## (010)-oriented Al<sub>2</sub>Ga<sub>4</sub>Ca<sub>3</sub> surface [C2/m], 6.6 Å film
r²SCAN+SOC results
remark: doubtful: it includes the strain energy of another functional's geometry
surface energy γ: 1.04 J m⁻²

## Cs2HgClBr3 [Immm], (100) surface, 5.4 Å film
BEEF-vdW results
remark: doubtful: it includes the strain energy of another functional's geometry
surface energy γ: 0.15 J m⁻²